r2SCAN meta-GGA run on non-crystalline InGaZnO4, O atom (bonded to 1 In and 2 Ga; 3.05 Å from the defect) at an O vacancy holding two H (charge 0; as two H on metals; the missing O was bonded to 2 In and 1 Zn; nearest metals In at 2.0 Å, In at 2.4 Å, Zn at 3.2 Å, Ga at 3.3 Å and Ga at 3.6 Å) (remark: such values missed their lab check; a learned potential made the glass) finished: nuclear quadrupole coupling constant C_Q of ¹⁷O = 5.88 MHz, EFG asymmetry parameter η = 0.25